Simulation summary

## monoclinic hafnium oxide, oxygen–hafnium divacancy
HSE06 hybrid DFT results
remark: the host may rearrange around v_Hf–v_O(+1)
defect magnetic moment μ in the q = +1 state: 1 μ_B